Calculated properties

BeO in P6$_{3}$mc, wurtzite phase, under uniaxial tensile stress in the [10-10] direction by DFT-r2SCAN → length of the most stretched Be–O bond at 12.5% tensile strain 1.842 Å, length of the most stretched Be–O bond at 13.2% tensile strain 1.863 Å, length of the most stretched Be–O bond at 14.1% tensile strain 1.899 Å, length of the most stretched Be–O bond at 14.6% tensile strain 1.919 Å, length of the most stretched Be–O bond at 14.8% tensile strain 1.936 Å, length of the most stretched Be–O bond at 15% tensile strain 1.947 Å